## SrCa3Pd4P4 in Pmm2
MACE-MPA-0 (machine-learned potential) results
remark: doubtful: the cell and its end members may not have kept one structure
energy of mixing from CaPdP and SrPdP in the Pmc21 structure: -8.066 meV/atom